{"compound": "intermetallic Co₂Pt₂PdNi", "space_group": "C2/m", "system": "at 3 GPa", "method": "DFT-PBE", "net moment [μB/atom]": 0.92}
{"compound": "scandium aluminum nitride ScAlN₂", "space_group": "Cm", "system": "+3% uniaxial strain along [001], other dimensions held", "method": "LAK", "remark": "doubtful", "hole mass (harmonic mean over directions) [m_e]": 2.516}
{"compound": "barium titanium tin oxide Ba₂TiSnO₆", "space_group": "P4/mmm", "system": "+2.4% uniaxial strain along [001], other dimensions held", "method": "LDA+U", "computed smallest direct gap [eV]": 2.263}
{"compound": "NaMgHCl₂", "space_group": "P2/m", "method": "PBE+D3(BJ)", "computed band gap [eV]": 4.33}
{"compound": "wurtzite MgS", "system": "-1.6% biaxial strain in the (0001) plane", "method": "DFT-PBE", "energy relative to the unstrained cell [meV/atom]": 3.716, "mean in-plane stress, positive in tension [GPa]": -1.527}
{"compound": "CaI2", "space_group": "Pnnm", "system": "+1.6% uniaxial strain along [010], other dimensions held", "method": "DFT-PBEsol", "mean distance to the nearest neighbour [Å]": 3.096, "shortest distance from I to its first shell of neighbours [Å]": 3.096, "longest distance from I to its first shell of neighbours [Å]": 3.149}
{"compound": "rock-salt AgCl", "space_group": "Fm3̄m", "system": "+1.6% biaxial strain in the (111) plane", "method": "DFT-PBEsol", "remark": "doubtful", "hole mass (harmonic mean over directions) [m_e]": 0.618}
{"compound": "Mg₂Zn₃S₄Se", "space_group": "R3m", "system": "+4.5% uniaxial strain along [11-20], other dimensions held", "method": "DFT-PBE", "hole mass (harmonic mean over directions) [m_e]": 0.637, "energy relative to the unstrained cell [meV/atom]": 11.88, "uniaxial stress, positive in tension [GPa]": 3.856}
{"compound": "CoPt3GeSi3", "space_group": "Pm", "method": "WC", "density of states within about 0.2 eV of the Fermi level [states/eV per atom]": 0.297}
{"compound": "titanium tungsten silicide TiWSi₄", "space_group": "F222", "system": "+0.8% biaxial strain in the (001) plane", "method": "DFT-PBE", "density of states within about 0.2 eV of the Fermi level [states/eV per atom]": 0.314, "energy relative to the unstrained cell [meV/atom]": 1.495, "mean in-plane stress, positive in tension [GPa]": 2.232}
{"compound": "indium lithium oxide InLi₇O₄", "space_group": "C2/m", "method": "SevenNet-0 (machine-learned potential)", "remark": "without LO-TO splitting", "top optical phonon [cm-1]": 787}
{"compound": "Si", "space_group": "C2/m", "system": "-0.8% biaxial strain in the (001) plane", "method": "DFT-PBE", "lowest optical phonon at the zone centre (negative if imaginary) [cm⁻¹]": 84.45}
{"compound": "PtIrGeSi", "space_group": "Pm", "method": "DFT-PBEsol", "density [g/cm³]": 13.45, "mean distance to the nearest neighbour [Å]": 2.435, "lattice constant a [Å]": 5.503, "lattice constant b [Å]": 3.595, "lattice constant c [Å]": 6.090, "β of the conventional cell [°]": 90.17}
{"compound": "Zr₄In₂CN", "space_group": "P3̄m1", "method": "DFT (r2SCAN)", "computed band gap [eV]": 0.00}
{"compound": "HfS2", "system": "sheet", "method": "DFT (r2SCAN)", "electron affinity [eV]": 5.05}
{"compound": "wurtzite GaN", "lab value": "bulk modulus 188 GPa (hexagonal)", "method": "DFT-PBE", "bulk modulus [GPa]": 171}